DFT results

At the r²SCAN level, tetragonal Zr2Sr2Sb2OF2 (I4/mmm) shows a 4d-projected electron count per Zr site in the occupied bands of 2.8, an occupied Zr 4d band centre relative to EF of -2.89 eV, a 5s-projected electron count per Sb site in the occupied bands of 1.7, an occupied Sb 5s band centre relative to EF of -9.43 eV, a 5p-projected electron count per Sb site in the occupied bands of 4.2 and an occupied Sb 5p band centre relative to EF of -2.47 eV.